Calculated properties

compound  space group  system  method  D(E) averaged from about 0.4 eV below to about 0.4 eV above EF [states/eV per atom]  strain energy Es [meV per atom]  mean biaxial stress (tension positive) [GPa]
Ag2Nb3S6Te  Amm2  +3% biaxial strain in the (001) plane  DFT-PBEsol  0.378  19.95  5.372